crystal & case & theory & remark & result \\
\hline
Si3N4 on the polar faces of GaN & N atom (bonded to 2 Si at 1.74 to 1.78 Å and 1 Ga at 1.83 Å; 3.0 Å from the defect's centre; 1.1 Å into the amorphous Si3N4 from the interface at the Ga face (0001) of GaN) at an N vacancy (charge +3; 1.4 Å into the GaN from the interface at the Ga face (0001) of GaN) in a stack & r²SCAN ΔSCF on HSE06 geometries & atoms' shifts narrowly missed their lab check; one small model of the interface; includes this model's interface dipole & core-level N 1s binding-energy shift (relative to the mean line inside the GaN without the defect) 1.33 eV \\
O_i in a-In-Ga-O (In:Ga = 1:1) & at a site where it rests at charge 0 as a peroxide ion, with O bonded to Ga at 1.90 Å, In at 2.43 Å, and O bonded to In at 2.12 Å, In at 2.14 Å, Fermi level at the conduction band minimum, against ½O2 & hybrid DFT (HSE06) & a learned potential made the glass; not checked against measurements, and a related check on crystals missed; one site in one model & formation energy (charge 0) 1.07 eV; formation energy (charge -2) -0.38 eV \\